Q: What does binary-encounter-Bethe (BEB) theory on G0W0 levels//ωB97X-D3(BJ) give for gaseous TaF5(thf) (name: pentafluoro(tetrahydrofuran)tantalum) (remark: not checked against measurements)?
A: The Maxwellian electron-impact ionization rate coefficient at T_e = 2 eV is 1.1e-16 m³/s, the Maxwellian electron-impact ionization rate coefficient at T_e = 3 eV is 1.5e-15 m³/s, the Maxwellian electron-impact ionization rate coefficient at T_e = 5 eV is 1.5e-14 m³/s and the Maxwellian electron-impact ionization rate coefficient at T_e = 10 eV is 1.1e-13 m³/s.

Task: estimate the harmonic transition-state theory on optB88-vdW//rev-vdW-DF2 result for the reaction MoCp2Cl2* + Al(CH3)3* → MoCp2Cl* + Al(CH3)3Cl* on Mo(110) (remark: the same calculation in rev-vdW-DF2 missed its lab check on barriers; a pose with a barely broken bond is lower; an adsorbate's ring lies on the surface, and has nearly left its metal; the barrier may be far too high, as the path may not begin at the reactant's lowest pose; only an estimate, as no saddle converged).
Answer: log10 of the reverse rate constant in s⁻¹ at 300 °C, per site at unit coverages -11.0

Task: estimate the r2SCAN ΔSCF on r2SCAN+rVV10 geometries result for a B atom (bonded to 3 F, and to O of the surface) of intact adsorbed BF3 on β-Si3N4(0001) with 6.0 OH and 6.0 NH per nm² (coverage 0.67 per nm²) (remark: its lab check passed, but had no case like this; the surface is metastable, as it has a lower form; a bond of the surface opens).
Answer: B 1s core ionization energy (relative to the vacuum level of the surface with no adsorbate, calibrated using one experimental peak) 199.04 eV

Q: What does HSE06 ΔSCF on r2SCAN geometries give for Nb on Hf's site next to Y on Hf's site in monoclinic HfO2 in P21/c (charge 0, atom: O with 1 Nb at 1.89 Å, 1 Hf at 2.17 Å and 1 Y at 2.24 Å, 1.9 Å from the defect) (remark: such values missed their lab check)?
A: The O 1s BE shift referenced to the same crystallographic site in the pristine host is 0.19 eV and the O 1s binding energy minus its site-averaged value in the defect-free lattice is -0.07 eV.

Q: What does finite-field PBEsol give for those unreacted O-H bonds that were held in place (4 per cell) around the step O-H* + SiHCl3 → O-SiHCl2* + HCl on amorphous SiO2 with 4.1 OH per nm² (1.5 nm² cell) (remark: not checked against measurements; one small patch, and a learned potential made the glass; the product may have lower forms; each bond is taken as a local mode)?
A: The total IR absorption intensity of these bonds' stretches in the step's product state (E-field along the surface normal) is 37 km/mol.

Q: What does DFT-r2SCAN give for an iridium-on-yttrium substitution (Ir_Y) in cubic yttrium oxide (Wyckoff 8a site, 6-fold coordinated by O, mean neighbour distance 2.28 Å) (remark: the spin is unsure; this charge state isn't settled)?
A: The local magnetic moment on the Ir atom in charge state -3, within its PAW sphere is 0.85 μB.

Q: What does RPBE give for gallium impurity at the (11-21)[1-100] symmetric tilt boundary in hexagonal close-packed ruthenium (solute concentration at the boundary of 1 atom/0.84 nm²) (remark: only its sign in r2SCAN was checked against measurements)?
A: The Rice-Wang strengthening energy per solute atom (positive = strengthening, negative = embrittling), solute in its most stable site on either fracture surface is -1.32 eV.

Task: estimate the DFT-r2SCAN result for the recoil ejection of SiI from the surface of Si(100)-(2×1), with one H on each dimer atom, then modified (H replaced by I: 0.8 per nm²) (kick along the outward normal to the group SiI as a whole, which has 3 Si-Si bonds to the surface and whose Si lies 2.29 Å below the highest atom, 1.18 nm² cell at 0 K) (remark: Bader's method divides the host's own bonds unreliably).
Answer: pre-kick Bader charge of the kicked Si 0.34 e and mean Bader charge ⟨q_Si⟩ of its bonding partners before the recoil 0.24 e